DFT results

[DFT (r2SCAN)] Rb2PaOs3O12 (space group C2, no. 5): formation enthalpy = -1.83 eV atom⁻¹
[DFT (r2SCAN)] ZrCrRuAl (space group F-43m, no. 216): minimum Cr–Al interatomic distance = 2.73 Å, minimum Zr–Cr interatomic distance = 2.73 Å, minimum Zr–Ru interatomic distance = 2.73 Å
[DFT (r2SCAN)] SrZn2Si2 (space group P4/nmm, no. 129): 450 nm reflectance = 55 %, 550 nm reflectance = 48 %, 633 nm reflectance = 43 %, 650 nm reflectance = 42 %
[r2SCAN+rVV10] Y5Ge2Sb2 (space group Cmce, no. 64): average net Bader charge per Y atom = 1.59 e, average net Bader charge per Ge atom = -2.09 e, average net Bader charge per Sb atom = -1.87 e
[hybrid DFT (HSE06)] ScPu2Br6 (space group C2/m, no. 12): calculated electronic band gap = 0.87 eV
[r2SCAN+rVV10] AlSbI6 (space group C2/m, no. 12): electron band mass = 1.10 m₀
[r2SCAN+U] SrCuNi2F8 (space group Cmmm, no. 65): electron effective mass along the a axis = 10 m₀
[r2SCAN+rVV10] CsAuAmSe3 (space group Cmcm, no. 63): DOS-weighted average of E − E_F over occupied Am 5f states = -1.06 eV, Se 4p orbital occupancy per atom = 4.5, DOS-weighted average of E − E_F over occupied Se 4p states = -2.39 eV